DFT results

* dried amorphous SiO2 surface exposing strained Si sites (free OH density 1.4 nm⁻²), (cyclopentadienyl)tris(dimethylamido)hafnium adsorbed, 10 Pa gas pressure, 1.45 nm² cell: transition-state theory on HSE06-D3(BJ)//r²SCAN+rVV10 (remark: not checked against measurements; one patch of a glass that a learned potential made; the adsorbed molecule has a nearly broken bond; the slab has a lower form) log10 θ_mol,eq (fractional, non-reactive) at 250 °C 0.0